Calculated properties

1. PdAg$_6$Zn$_{10}$ in P-31m: r2SCAN mean net atomic charge of Pd from Bader analysis -0.55 e, mean net atomic charge of Ag from Bader analysis -0.36 e, mean net atomic charge of Zn from Bader analysis 0.27 e
2. Zn$_4$InSn in F-43m: r2SCAN mean net atomic charge of Zn from Bader analysis -0.04 e, mean net atomic charge of In from Bader analysis 0.16 e, mean net atomic charge of Sn from Bader analysis 0.00 e
3. C$_{16}$H$_{16}$ClNO$_3$S in P2$_1$: r²SCAN+rVV10 mean net atomic charge of C from Bader analysis 0.24 e, mean net atomic charge of H from Bader analysis 0.06 e, mean net atomic charge of O from Bader analysis -1.20 e, mean net atomic charge of N from Bader analysis -1.03 e, mean net atomic charge of S from Bader analysis 0.01 e, mean net atomic charge of Cl from Bader analysis -0.24 e
4. H9 K2 Mg3 Rb1 in R-3m, #166: r2SCAN mean net atomic charge of Rb from Bader analysis 0.78 e, mean net atomic charge of K from Bader analysis 0.82 e, mean net atomic charge of Mg from Bader analysis 1.65 e, mean net atomic charge of H from Bader analysis -0.82 e